At the transition-state theory on HSE06-D3(BJ)//r2SCAN+rVV10 level, the reaction O-VO(OiPr)2* + H2O → O-V(OH)2(OiPr)2* (addition across a double bond; following O-H* + VO(OiPr)3 → O-VO(OiPr)2* + iPrOH; the grafted V is bonded to one O of the surface) on α-cristobalite SiO2(101) with 4.9 single silanols per nm² (1.63 nm² cell) (remark: not checked against measurements; a higher saddle may lie on the way) shows a common logarithm of the rate constant in s⁻¹ for the adsorbed reactant to cross the barrier at 300 °C of 1.4 and a common logarithm of the rate constant in s⁻¹ for the adsorbed reactant to cross the barrier at 400 °C of 2.8.
According to transition-state theory on HSE06-D3(BJ)//r2SCAN+rVV10, the etch step (*N)2Si(OH)2 + H2O(g) + H2O(g) → (*N)Si(OH)3 + *NH + H2O(g) (H2O breaking the Si-N back bond, with a second H2O as the proton's relay; once the site has reacted with 1 H2O) on a-Si₃N₄ (NH₂ areal density = 4.3 nm⁻², NH areal density = 4.3 nm⁻²) (at the Si atom initially bonded to two O (1.65, 1.66 Å) and two N (1.74, 1.74 Å), 1.74 Å bond cleaved, 1.16 nm² surface cell) (remark: r2SCAN+rVV10 missed its lab check on barriers; its edge-sharing tetrahedra may be unusually reactive; one patch of a glass that a learned potential made; one site of one small amorphous model; the surface is metastable, as it has a lower form) has a log10 of the rate constant in s⁻¹ for passage from the adsorbed state through the TS at 25 °C of -12.4, a log10 of the rate constant in s⁻¹ for passage from the adsorbed state through the TS at 250 °C of -1.5 and a log10 of the rate constant in s⁻¹ for passage from the adsorbed state through the TS at 600 °C of 4.3.